DFT results

At the r²SCAN level, the monoclinic β polymorph of Ga2O3 (C2/m) with Ga-site Re doping (site fraction 8.33%, dopant density 3.2×10²¹/cm³) (periodic array of neutral dopants, site beside 6 O, at the undoped r2SCAN lattice, site symmetry m) (remark: not checked against measurements) shows a mean nearest-neighbor distance of Re of 2.066 Å, a shortest nearest-neighbor distance of Re of 2.015 Å, a longest nearest-neighbor distance of Re of 2.114 Å, a displacement of Re from the lattice site of 0.04 Å, a magnetic moment per dopant of 2.21 μB and a mean nearest-neighbor distance of the replaced atom in the undoped host of 1.998 Å.